{"formula": "InGaZnO4 in a low-density amorphous state at 5.53 g/cm³", "case": "Ga atom (bonded to 4 O; 3.42 Å from the defect) (the higher in coupling of 2 such) at interstitial H (charge +1; as a hydroxyl; nearest metals Ga at 2.3 Å, Zn at 2.6 Å, Zn at 2.7 Å, Ga at 2.9 Å and In at 3.1 Å)", "xc": "DFT (r2SCAN)", "remark": "such values missed their lab check; a learned potential made the glass", "⁷¹Ga QCC (C_Q) [MHz]": 22.3, "EFG asymmetry parameter η": 0.29}